First-principles data

- ScAuAgGa (space group F-43m), (110) surface, 4.6 Å film: GGA-PBEsol density of states N(E) averaged over approximately EF ± 0.2 eV 0.517 states/eV per atom
- Ba2PtCu(11-20) (space group R3m, No. 160), 6.7 Å thin film: HSE density of states N(E) averaged over approximately EF ± 0.2 eV 0.542 states/eV per atom
- Ir5Co4(100) (space group I4/mmm, No. 139), 7.8 Å thin film: optB88-vdW (remark: not the ground state) density of states N(E) averaged over approximately EF ± 0.2 eV 1.518 states/eV per atom, DOS spin polarization near EF -7.40 %, maximum atom-resolved spin moment 1.827 μ_B
- ScRu2P2(100) (space group I4/mmm, No. 139), 7.9 Å thin film: r2SCAN+SOC density of states N(E) averaged over approximately EF ± 0.2 eV 0.491 states/eV per atom